O6 Pb1 Sr1 Zr2 (space group Fm-3m, cubic) was studied in PBEsol, where its Poisson's ratio (Hill average) equals 0.270, its longitudinal speed of sound in a polycrystal equals 6.583 km/s, its transverse speed of sound in a polycrystal equals 3.692 km/s and its elastic Debye temperature equals 505.3 K. Within PBE, Cs3Bi (space group Fm-3m) is found to have a Poisson's ratio (Hill average) of 0.298. Co4 Li1 Sc1 Se8 (space group F-43m, cubic) was studied in PBEsol, where its Poisson's ratio (Hill average) equals 0.358, its longitudinal speed of sound in a polycrystal equals 4.491 km/s, its transverse speed of sound in a polycrystal equals 2.110 km/s and its elastic Debye temperature equals 265.6 K. tantalum monoxide (TaO) (space group Pm-3m, cubic) was studied in PBEsol, where its Poisson's ratio (Hill average) equals 0.237, its longitudinal speed of sound in a polycrystal equals 6.282 km/s, its transverse speed of sound in a polycrystal equals 3.689 km/s and its elastic Debye temperature equals 527.9 K.